First-principles data

Within optB88-vdW//rev-vdW-DF2, the reaction Ru(Me-amd)2(CO)2* → Ru(Me-amd)2(CO)* + CO* on Ru(0001) precovered with 5.7 NH per nm² (1.59 nm² cell, Me-amd: N,N'-dimethylacetamidinate) (remark: the same calculation in rev-vdW-DF2 missed its lab check on clean surfaces' barriers; the clean surface was searched harder than the layer; it binds differently on the clean surface) is found to have a ΔΔE_TS (covered − clean, each vs. gas phase) of 1.32 eV.
MoO<sub>2</sub>I<sub>2</sub>* + Al* → MoO<sub>2</sub>I* + AlI* over Mo(110) at an Al precoverage of 14.3 per nm² (cell cross-section 1.12 nm^2) was studied in rev-vdW-DF2 (remark: this method missed its lab check on clean surfaces' barriers; only an estimate, as no saddle converged), where its ΔΔE_TS (covered − clean, each vs. gas phase) equals 2.54 eV.